PBE+U predicts that Sr4V6WO16 (I-43m) has a formation energy of -2.63 eV per atom.

PBE gives VMoCo2Si2 (#115) (at 3 GPa) a volume of 13.5 Å³ per atom.

MACE-MPA-0 (machine-learned potential) predicts that PbMg3Se2Te2 (Cm) (remark: without LO-TO splitting) has a highest zone-center phonon of 260 cm⁻¹.

LDA gives Ni11Ge2Te4 (P4mm) (at 2 GPa) a density of states within about 0.4 eV of the Fermi level of 0.704 states/eV per atom.

SCAN gives Ge6SeTe5 (#8) (+1% biaxial strain in the (001) plane) an electron effective mass of 0.22 electron masses.

PBE predicts that ordered Mg0.4Cd0.6S0.8Se0.2 (#160) has an electron effective mass of 0.17 electron masses.

PBEsol predicts that MoFeSn (#194) has a volume of 15.3 Å³ per atom.

r2SCAN+rVV10 gives CrSe2 (Pa-3) a volume of 18.9 Å³ per atom.

Tersoff (force field) gives ordered Si0.5Ge0.5 (#156) (+1% uniaxial strain along [1-100]) an energy relative to the unstrained cell of 0.961 meV/atom and a uniaxial stress, positive in tension of 1.446 GPa.

LDA predicts that TaVCrC (#164) has a volume of 11.7 Å³ per atom.

PBE gives Lu2Ge2O5 (#164) (at 4 GPa) a change in volume of -9.917 %.

PBEsol+D3 gives ordered Si0.25Ge0.75O2 (#71) (-2% biaxial strain in the (001) plane) a hole mass (harmonic mean over directions) of 1.274 m_e, an energy relative to the unstrained cell of 16.89 meV/atom and a mean in-plane stress, positive in tension of -15.60 GPa.

HSE06@PBE predicts that Li2MgSi2O6 (R-3) (at 3 GPa) has a theoretical band gap of 5.59 eV.

r2SCAN predicts that Zr2AlC MAX phase (P63/mmc) (+0.5% uniaxial strain along [0001]) has a mean transverse strain of -0.092 %.

PET-MAD-S 1.6 (machine-learned potential) predicts that GeSi5 (#119) (-1.5% biaxial strain in the (110) plane, other dimensions held) has a lowest optical phonon at the zone centre (negative if imaginary) of 119.5 cm⁻¹.

PBE gives MoCu5 (#182) a formation energy of 0.29 eV per atom.